First-principles data

## LaIrPt (P-6m2)
r²SCAN results
DOS(E$_{F}$): 0.25 per eV per atom

## orthorhombic PtGeTe (Pmn2$_{1}$)
r²SCAN results
DOS(E$_{F}$): 0.11 per eV per atom

## rhombohedral LaSc$_{2}$Pd$_{4}$Zn (R-3m)
r²SCAN results
DOS(E$_{F}$): 0.64 per eV per atom

## CaRh3P2 (C2/m)
r²SCAN results
DOS(E$_{F}$): 0.34 per eV per atom

## cubic ScCuZnIn (F-43m)
r²SCAN results
DOS(E$_{F}$): 0.29 per eV per atom

## Ce2PaO6 (P-3m1)
r²SCAN results
DOS(E$_{F}$): 0.61 per eV per atom

## monoclinic Y$_{2}$Mn$_{2}$B$_{2}$C (C2/m)
r²SCAN results
DOS(E$_{F}$): 0.44 per eV per atom

## CaMg2In5 (I4/mmm)
r²SCAN results
DOS(E$_{F}$): 0.38 per eV per atom

## Hf2TiNi2Pd2As4 (Pm)
r²SCAN results
DOS(E$_{F}$): 0.11 per eV per atom

## orthorhombic Ba$_{2}$Zn$_{3}$Ga$_{5}$ (Ibam)
r²SCAN results
DOS(E$_{F}$): 0.35 per eV per atom

## hexagonal Ti$_{4}$C$_{3}$Sb (P6$_{3}$/mmc)
r²SCAN results
DOS(E$_{F}$): 0.27 per eV per atom

## Sc2NbRu5B2 (P4/mbm)
r²SCAN results
DOS(E$_{F}$): 0.61 per eV per atom

## tetragonal BaCrRuP$_{2}$ (I-4m2)
r²SCAN results
DOS(E$_{F}$): 0.37 per eV per atom

## LaPdGe2 (Immm)
r²SCAN results
DOS(E$_{F}$): 0.36 per eV per atom

## orthorhombic Hf$_{2}$ZnN (Cmcm)
r²SCAN results
DOS(E$_{F}$): 0.39 per eV per atom

## hexagonal SrPtSb (P-6m2)
r2SCAN+rVV10 results
DOS(E$_{F}$): 0.58 per eV per atom

## orthorhombic Y$_{3}$Co$_{2}$Si$_{7}$ (Cmmm)
r²SCAN results
DOS(E$_{F}$): 0.46 per eV per atom

## orthorhombic Ni$_{3}$Pt (Pmm2)
r²SCAN results
DOS(E$_{F}$): 1.19 per eV per atom

## tetragonal EuRh$_{2}$Ge$_{2}$ (I4/mmm)
r²SCAN results
DOS(E$_{F}$): 0.49 per eV per atom

## tetragonal Sc$_{3}$MgPd$_{4}$ (I4/mmm)
r²SCAN results
DOS(E$_{F}$): 0.55 per eV per atom

## hexagonal Ba$_{3}$WN$_{3}$ (P6$_{3}$/m)
r2SCAN+rVV10 results
DOS(E$_{F}$): 0.14 per eV per atom

## Sc5PdAg4 (P4/mmm)
r²SCAN results
DOS(E$_{F}$): 0.66 per eV per atom

## tetragonal La$_{2}$FeZnC (P4/mmm)
r²SCAN results
DOS(E$_{F}$): 0.68 per eV per atom

## tetragonal Ti$_{5}$TaIn$_{2}$ (I4/mmm)
r²SCAN results
DOS(E$_{F}$): 0.70 per eV per atom

## monoclinic LiNiNpS$_{3}$ (P2$_{1}$/m)
r²SCAN results
DOS(E$_{F}$): 0.37 per eV per atom

## cubic NiIrB (F-43m)
r²SCAN results
DOS(E$_{F}$): 0.59 per eV per atom

## monoclinic BiCu$_{2}$Se$_{3}$ (Cc)
r2SCAN+rVV10 results
DOS(E$_{F}$): 0.62 per eV per atom

## Sc2Zn2Al (Immm)
r²SCAN results
DOS(E$_{F}$): 0.86 per eV per atom

## hexagonal DyMnGa (P-62m)
r²SCAN results
DOS(E$_{F}$): 0.42 per eV per atom

## orthorhombic TiRh$_{2}$ (Pnma)
r²SCAN results
DOS(E$_{F}$): 0.46 per eV per atom

## orthorhombic TiPd$_{6}$In$_{5}$ (Cmmm)
r²SCAN results
DOS(E$_{F}$): 0.40 per eV per atom

## Ti5Mo3 (Pmm2)
r²SCAN results
DOS(E$_{F}$): 1.42 per eV per atom